DFT results

According to r2SCAN+rVV10, a surface O atom (bonded to 3 La; 2.8 Å below the surface's top heavy atom; one of 2 alike) of fluorinated hexagonal La2O3(0001), with 15.0 F per nm² (remark: one of several forms of this termination; the surface is metastable, as it has a lower form) has a shortest bond length O-La of 2.33 Å and a longest bond length O-La of 2.42 Å.